Simulation summary

RbCrV2O7 (space group P21/c) | r2SCAN+U | net magnetic moment μ: 0.00 Bohr magnetons per atom